DFT results

crystal & space group & case & method & remark & result & measured \\
\hline
Nb6Mo & C2/m & - & PET-OMAD-S (machine-learned potential) & without LO-TO splitting & maximum zone-center phonon frequency (no LO-TO splitting) 212 cm-1 & - \\
La3CoGaS7 & P63 & - & r2SCAN+rVV10 & - & highest spin moment of any atom 2.484 μB & - \\
I3 Np1(0001) surface & P6$_{3}$/m & 6.8 Å film & optPBE-vdW & not the ground state & highest spin moment of any atom 4.058 μB & - \\
Ag2 Al7 Ca2 La1 & R-3m & - & r2SCAN-L & - & D(E) averaged from about 0.4 eV below to about 0.4 eV above E$_{F}$ 0.406 states/eV per atom & - \\
Pt2 S1 Te3 & C2/m & - & r2SCAN+D3(BJ) & - & V/N 25.8 Å³ per atom & - \\
Al9 Cu2 Ni2 Pt2 & P-3m1 & - & DFT-r2SCAN & - & lattice constant a 4.138 angstrom; unit cell dimension c 14.96 angstrom & - \\
CrCuMn2O4F4 & Immm & - & HSEsol & doubtful & computed band-gap energy 0.45 eV & - \\
HfAgZn & P-62m & neutral Ag vacancy (next to 2 Ag, 3 Hf and 6 Zn), 27-atom cell, from the pure elements & DFT-HSE06 & doubtful: it includes the strain energy of another functional's geometry & formation enthalpy 0.96 eV & - \\
Ga2 La1 Mg1 Ni2(11-20) surface & P-3m1 & 6.3 Å film & DFT-HSE06 & - & computed band-gap energy 0.00 eV & - \\
Ca1 Ir2 O6(11-20) surface & P-31m & 5.2 Å film & DFT-r2SCAN & - & magnetic moment per atom 0.24 μB/atom & - \\
Ag1 Ti2 & I4/mmm & zinc at the titanium position (ZnTi), 1 in 18 & DFT-PBEsol & - & D(E) averaged from about 0.4 eV below to about 0.4 eV above E$_{F}$ 0.773 states/eV per atom & - \\
MoSi2-type Au2Al & I4/mmm & (100) surface, 11.7 Å film & DFT-r2SCAN & - & D(E) averaged from about 0.2 eV below to about 0.2 eV above E$_{F}$ 0.250 states/eV per atom & - \\
tetragonal AgTaO$_{3}$(101) surface & - & 4.8 Å film & DFT-HSE06 & - & surface formation energy 0.54 J/m² & - \\
Au3Cu2Zn3 & P-62m & (10-10) surface, 18.1 Å film & DFT-HSE06 & - & computed band-gap energy 0.00 eV & - \\
Co1 Fe6 Mn3 Ni6 & I4mm & - & MACE-MPA-0 (machine-learned potential) & - & V/N 11.6 Å³ per atom & - \\
L12-ordered Fe$_{3}$Pt & - & nickel at the platinum position (NiPt), 1 in 8 & PBEsol+DMFT & - & maximum PM-phase persistent d-shell moment 2.289 μB; largest instantaneous d-shell magnetic moment 2.649 μB & - \\
CrB-type LaGa(100) surface & Cmcm & 6.7 Å film & DFT-PBEsol & - & work function φ 3.18 eV & - \\
Ga3 Mg1 Pt1(100) surface & I4mm & 3.8 Å film & DFT-r2SCAN & doubtful & work function φ 3.70 eV & - \\
C1 N2 Ti4 & P1 & - & HISS & - & computed band-gap energy 0.00 eV & - \\
K3NiO2 & P42/mnm & (100) surface, 6.0 Å film & r2SCAN+rVV10 & - & highest spin moment of any atom 0.841 μB & - \\
Bi5 O14 Sb3 & P-1 & - & TPSS & doubtful: it includes the strain energy of another functional's geometry & E$_{form}$ -1.28 eV/atom & - \\
Sn1 Ta3 & Pm-3n & - & vdW-DF3-opt2 & - & computed band-gap energy 0.00 eV & band gap 0 eV (A15, a metal, no gap) \\
Ga3Al2P3Sb2 & R3m & Si substituting for Sb (next to 4 Ga), 1 in 8 & DFT-HSE06 & - & D(E) averaged from about 0.4 eV below to about 0.4 eV above E$_{F}$ 0.065 states/eV per atom & - \\
Fr2 Te3(110) surface & Cmc2$_{1}$ & 13.9 Å film & DFT-HSE06 & - & average nearest-neighbor distance ⟨d$_{NN}$⟩ 3.208 angstrom; film thickness measured between the outermost atomic centers 13.26 angstrom; minimum interatomic distance 2.741 angstrom & - \\
Co8Al & I4/mmm & - & EAM (force field) & without LO-TO splitting & maximum zone-center phonon frequency (no LO-TO splitting) 313 cm-1 & - \\
Bi3 Pt2 Te1 & P-3 & palladium at the platinum position (PdPt) (next to 6 Bi), 1 in 12 & vdW-DF3-opt1 & doubtful & D(E) averaged from about 0.4 eV below to about 0.4 eV above E$_{F}$ 0.467 states/eV per atom & - \\
Co7Ni2Cu & P3m1 & - & r2SCAN+rVV10 & - & D(E) averaged from about 0.4 eV below to about 0.4 eV above E$_{F}$ 0.723 states/eV per atom; spin polarisation in the vicinity of the Fermi level -63.12 %; highest spin moment of any atom 1.910 μB & - \\
Pt2 Sc1 Si1 & Cmcm & - & DFT-r2SCAN & - & D(E) averaged from about 0.2 eV below to about 0.2 eV above E$_{F}$ 0.259 states/eV per atom & - \\
V15Rh & Pm-3m & Ti substituting for V (site 4 of 4), 1 in 30 & DFT-r2SCAN & - & lattice constant a 5.974 angstrom; average bond length at the dopant site (8 nearest neighbors) 2.635 angstrom; change in average atomic volume 0.807 % & - \\
MgPb5Cu4In4 & C2/m & - & DFT-PBEsol & - & V/N 22.5 Å³ per atom & - \\
Ti3Ge & Cmcm & - & DFT-HSE06 & - & E$_{form}$ -0.47 eV/atom & - \\
MgMo2O5 & Cmcm & Cl substituting for O (next to 1 Mg and 3 Mo), 1 in 30 & DFT-PBEsol & doubtful: the cells may differ in a second way, such as a distortion that only some of them made, so their differences needn't come from the stated change & D(E) averaged from about 0.4 eV below to about 0.4 eV above E$_{F}$ 0.371 states/eV per atom & - \\